DFT results

## reaction Ir(hfac)(CO)2* → Ir(CO)2* + hfac* on Ir(211) precovered with 7.7 O per nm², 1.82 nm² cell, hfac: hexafluoroacetylacetonate
harmonic transition-state theory on RPBE//rev-vdW-DF2 results
remark: may be too fast, as any rise to the separated fragments isn't counted; the reactant is unbound in this method, so this means little
log10 k$_{f}$(200 °C) in s⁻¹: 1.5
log10 k$_{f}$(300 °C) in s⁻¹: 3.6
log10 k$_{f}$(400 °C) in s⁻¹: 5.1

## reaction Mo(CH3NCH2)(N(CH3)2)3* → Mo(N(CH3)2)3* + CH3NCH2* on Si-terminated Mo5Si3(110)
harmonic transition-state theory on optB88-vdW//rev-vdW-DF2 results
remark: the same calculation in rev-vdW-DF2 missed its lab check on barriers; further bonds break past the saddle
log10 k$_{f}$(200 °C) in s⁻¹: 0.1
log10 k$_{f}$(300 °C) in s⁻¹: 2.3
log10 k$_{f}$(400 °C) in s⁻¹: 3.9
log10 k$_{b}$ (s⁻¹ per site, unit coverages) at 300 °C: -10.2

## the reaction Al(CH3)3F* → Al(CH3)2F* + CH3* on Pt(111)
harmonic transition-state theory on optB88-vdW//rev-vdW-DF2 results
remark: the same calculation in rev-vdW-DF2 missed its lab check on barriers; a bond is so stretched that an adsorbate may be little more than its pieces
log10 k$_{f}$(200 °C) in s⁻¹: 11.0
log10 k$_{f}$(300 °C) in s⁻¹: 11.2
log10 k$_{f}$(400 °C) in s⁻¹: 11.4
log10 k$_{b}$ (s⁻¹ per site, unit coverages) at 300 °C: 4.3

## transfer of one chlorine atom from RhCl(CO)$_{2}$* to the surface, leaving Rh(CO)$_{2}$*, on RhAl(110) (Al/Rh-terminated, 3.0 preadsorbed CH$_{3}$CH(CH$_{2}$)CH$_{3}$/nm²), surface cell area 1.01 nm²
harmonic transition-state theory on optB88-vdW//rev-vdW-DF2 results
remark: the same calculation in rev-vdW-DF2 missed its lab check on clean surfaces' barriers; may be too fast, as any rise to the separated fragments isn't counted
log10 k$_{f}$(200 °C) in s⁻¹: 13.0
log10 k$_{f}$(300 °C) in s⁻¹: 13.1
log10 k$_{f}$(400 °C) in s⁻¹: 13.1
log10(s$_{r}$) at 300 °C, with s$_{r}$ the reactive sticking coefficient without blocking by the layer: 0.0

## reaction Ru(Me-amd)2(CO)2* → Ru(CH3NC(CH3)NCH2)(Me-amd)(CO)2* + H* on Ru(10-15) precovered with 5.9 Al per nm², 1.69 nm² cell, Me-amd: N,N'-dimethylacetamidinate
harmonic transition-state theory on RPBE//rev-vdW-DF2 results
remark: may be too fast, as any rise to the separated fragments isn't counted
log10 k$_{f}$(200 °C) in s⁻¹: 6.5
log10 k$_{f}$(300 °C) in s⁻¹: 7.8
log10 k$_{f}$(400 °C) in s⁻¹: 8.7
common logarithm of the reaction probability per molecule striking the surface from the gas at 300 °C: -8.5

## reaction of adsorbed hfac with adsorbed H$_{2}$O$_{2}$ to give adsorbed Hhfac and adsorbed OOH on Cu(111), Hhfac: hexafluoroacetylacetone (enol), hfac: hexafluoroacetylacetonate
harmonic transition-state theory on optB88-vdW//rev-vdW-DF2 results
remark: the same calculation in rev-vdW-DF2 missed its lab check on barriers; a lower minimum lies just before the saddle
200 °C forward rate constant per site at unit coverages, log10(k/s⁻¹): 11.5
300 °C forward rate constant per site at unit coverages, log10(k/s⁻¹): 11.3
400 °C forward rate constant per site at unit coverages, log10(k/s⁻¹): 11.2

## reaction Hf(N(CH3)2)2(NH2)(Cp)* → Hf(HN(CH3)2)(N(CH3)2)Cp(NH)* on Hf/N-terminated HfN(100)
harmonic transition-state theory on rev-vdW-DF2 results
remark: this method missed its lab check on barriers; a much lower path may exist
log10 k$_{f}$(200 °C) in s⁻¹: -3.0
log10 k$_{f}$(300 °C) in s⁻¹: -0.1
log10 k$_{f}$(400 °C) in s⁻¹: 2.0
lg(k$_{rev}$/s⁻¹) at 300 °C: 6.4

## decomposition of MoOI$_{2}$* into MoI$_{2}$* and O* over the Mo/Si-terminated (110) facet of MoSi$_{2}$ in its tetragonal phase
harmonic transition-state theory on optB88-vdW//rev-vdW-DF2 results
remark: the same calculation in rev-vdW-DF2 missed its lab check on barriers
log10 k$_{f}$(200 °C) in s⁻¹: 2.2
log10 k$_{f}$(300 °C) in s⁻¹: 4.2
log10 k$_{f}$(400 °C) in s⁻¹: 5.5
log10 k$_{b}$ (s⁻¹ per site, unit coverages) at 300 °C: 7.7

## CCHC* dissociation into CHC* and C* on Rh(211) with 19.7 preadsorbed O atoms per nm², surface cell area 1.07 nm²
harmonic transition-state theory on RPBE//rev-vdW-DF2 results
remark: the surface itself rearranges; the layer rearranges into a higher form than its reference, and a lower one may exist; may include a further rebuilding of the surface
log10 k$_{f}$(200 °C) in s⁻¹: -8.3
log10 k$_{f}$(300 °C) in s⁻¹: -4.4
log10 k$_{f}$(400 °C) in s⁻¹: -1.6

## reaction Si$_{3}$H$_{8}$* → SiH$_{3}$SiHSiH$_{3}$* + H* on Si-terminated PtSi(011) (axes b < a < c) precovered with 6.3 Cl per nm², surface cell area 1.58 nm²
harmonic transition-state theory on rev-vdW-DF2 results
remark: this method missed its lab check on clean surfaces' barriers; the surface itself rearranges
log10 k$_{f}$(200 °C) in s⁻¹: 2.7
log10 k$_{f}$(300 °C) in s⁻¹: 4.0
log10 k$_{f}$(400 °C) in s⁻¹: 5.0
log10 k$_{b}$ (s⁻¹ per site, unit coverages) at 300 °C: 7.8
log10(s$_{r}$) at 300 °C, with s$_{r}$ the reactive sticking coefficient without blocking by the layer: -9.7

## AlH$_{3}$I* + Cu* → AlH$_{2}$I* + CuH* step on Al/Cu-terminated θ-phase CuAl$_{2}$(101)
harmonic transition-state theory on r2SCAN+rVV10//rev-vdW-DF2 results
remark: the same calculation in rev-vdW-DF2 missed its lab check on barriers
200 °C forward rate constant per site at unit coverages, log10(k/s⁻¹): 8.9
300 °C forward rate constant per site at unit coverages, log10(k/s⁻¹): 9.7
400 °C forward rate constant per site at unit coverages, log10(k/s⁻¹): 10.3
log10 k$_{b}$ (s⁻¹ per site, unit coverages) at 300 °C: 9.3

## surface reaction H$_{2}$O(ads) → OH(ads) + H(ads) on Cp-covered Mo(321) (2.4 Cp nm⁻²), surface cell area 1.67 nm²
harmonic transition-state theory on RPBE//rev-vdW-DF2 results
remark: the layer has a lower arrangement that the search missed
log10 k$_{f}$(200 °C) in s⁻¹: 10.3
log10 k$_{f}$(300 °C) in s⁻¹: 10.8
log10 k$_{f}$(400 °C) in s⁻¹: 11.1